Calculated properties

1. Cu4Ni2Sb3Sn3 (space group R32), +1% isotropic strain within the (11-20) plane: PET-OMat-S (machine-learned potential) minimum optical phonon frequency ω_min at the Γ point (imaginary modes negative) 63.21 cm^-1
2. InTaO4 (space group Cmmm): PET-OMAD-S (machine-learned potential) minimum optical phonon frequency ω_min at the Γ point (imaginary modes negative) -28.12 cm^-1